First-principles data

H$_2$(ads) on Ru(10-15) precovered with cyclopentadienyl (Cp) groups at 2.4 per nm², supercell area of 1.69 nm² | optB88-vdW//rev-vdW-DF2 (remark: the same calculation in rev-vdW-DF2 missed its lab check on clean surfaces; it may split as it lands; the search may have missed a lower arrangement of the layer; the clean surface's cell may differ in width) | coverage-induced change in adsorption energy from the clean surface (positive if weaker): 0.07 eV
indium gallium zinc oxide (P2/m, monoclinic), vacancy–Hf defect pair (Vac$_{Zn}$–Hf$_{In}$), ordered cation arrangement, most stable geometry at each charge q | DFT-HSE06 (remark: not checked against measurements) | relaxation volume in charge state -1 with the Fermi level at the valence band maximum: -2.2 Å3 | relaxation volume in charge state -1 with the Fermi level at the conduction band minimum: -5.9 Å3 | biaxial strain coefficient of the formation energy ((001) plane, tensile strain positive) in charge state -1, Fermi energy at the valence-band maximum: -93 meV/% | formation energy strain slope, uniaxial tension ∥ [100], q = -1, E$_F$ − E$_{VBM}$ = 0: -48 meV/%
titanium trialuminide (I4/mmm, tetragonal), Ti-site Zr, rich conditions defined by equilibrium with the elemental solids or by vacancy formation energies falling to zero, other intermetallic or compound phases disregarded | PBEsol on r²SCAN geometries (remark: not checked against measurements) | heat of solution of bulk zirconium at the Ti-rich limit: -0.12 eV | heat of solution of bulk zirconium at the Al-rich limit: -1.74 eV
wurtzite gallium mononitride (P6$_3$mc, hexagonal), Ga-site B | DFT-r2SCAN | shortest B–N separation, defect charge 0: 1.65 angstrom | displacement of B from the lattice site in charge state 0: 0.01 angstrom
uncovered (110) face of molybdenum, S atom (bonded to H and C, and to 2 Mo of the surface) of intact adsorbed PhSH, adsorbed at a surface density of 0.89 × 10¹⁴ per cm² | PBEsol ΔSCF on r²SCAN+rVV10 geometries (remark: its lab check passed, but had no case like this; at best metastable, as a reacted form is lower) | S 2p3/2 core-level binding energy relative to E$_F$ (calibrated against one experimental peak): 164.12 eV
a-InGaZnO (In:Ga:Zn = 3:1:2), O atom (bonded to 2 In and 2 Ga at 1.88 to 2.58 Å), defect-free, melt-quenched sample 7 | LAK on r²SCAN geometries (remark: such values missed their lab check; a learned potential made the glass) | ¹⁷O quadrupole coupling constant (C_Q): 3.47 MHz
uncovered (111) face of rhodium, N atom (bonded to H and 2 Si) of intact adsorbed SiMe3(NHSiMe3), adsorbed at a surface density of 1.01 × 10¹⁴ per cm² | PBEsol ΔSCF on r²SCAN+rVV10 geometries (remark: its lab check passed, but had no case like this; at best metastable, as a reacted form is lower) | N 1s core-level binding energy relative to E$_F$ (calibrated against one experimental peak): 397.20 eV
amorphous gallium-zinc oxide (1:5 Ga:Zn), O atom (of a hydroxyl; neighbours Zn at 1.92 Å (which has 4 O), Zn at 2.07 Å (4 O), Zn at 2.09 Å (4 O); H at 0.997 Å; 1.0 Å from the defect) at interstitial H (charge +1; as a hydroxyl; nearest metals Zn at 2.3 Å, Zn at 2.4 Å, Zn at 2.5 Å, Zn at 2.7 Å and Zn at 3.0 Å) | LAK ΔSCF on r²SCAN geometries (remark: a learned potential made the glass; without the cell's charged background, about 0.2 eV higher per unit of positive charge) | XPS chemical shift ΔE$_b$ of the O 1s level relative to its mean in the defect-free film: 1.79 eV